Simulation summary

Task: estimate the r2SCAN+U result for Ni3VO5 [P-1, No. 2].
Answer: volume 10 Å³ per atom

Q: What does r2SCAN+U+rVV10 give for FePdSbO5 [P2/m, No. 10]?
A: The energy of formation is -1.4 eV per atom.

Q: What does DFT (r2SCAN) give for AlRuO3 [P21/c]?
A: The energy above competing phases is 76 meV/atom, the cohesive energy is 5.80 eV/atom and the states at Fermi level is 0.14 per eV per atom.

Task: estimate the DFT (r2SCAN) result for CoPd2Au6Zn9 [P-31m, No. 162].
Answer: bulk modulus 139 GPa